## thermal ALD of Ir on Ir(111) from Ir(C2H4)2Cp, then O3, doses: 10 Pa for 2 s then 100 Pa for 10 s, with 5 s purges
a mean-field microkinetic model on r2SCAN+rVV10//rev-vdW-DF2 (worse than guessing on published processes) results
remark: this model missed its lab check; the model has no sink for the precursor's carbon, so any that stays limits growth; saturation is unsure, as dense layers rebuild the surface; no growth of Ir, with solid IrO2 favoured; that may be false, as this functional puts deposition too far uphill; a gap in growth may be false, as a full layer can jam in the model
net growth per cycle (GPC) of Ir at 300 °C: 0.00 atoms/nm²

## thermal ALD of IrSi on Si-terminated IrSi(011) (axes b < a < c) from Ir(Me-amd)(CO)2, then SiH2I2, doses: 10 Pa for 2 s then 100 Pa for 10 s, with 5 s purges, Me-amd: N,N'-dimethylacetamidinate
a mean-field microkinetic model on r2SCAN+rVV10//rev-vdW-DF2 (worse than guessing on published processes) results
remark: this model missed its lab check; growth from the precursor alone may be false; the precursor already loosens a ligand as it lands; the model has no sink for the precursor's carbon, so any that stays limits growth; some by-products' volatility is assumed; unlimited, CVD-like growth from an endless supply of gas, off the film's composition, with solid C favoured
net growth per cycle (GPC) of Ir at 400 °C: 29 atoms/nm²
net growth per cycle (GPC) of Si at 400 °C: 48 atoms/nm²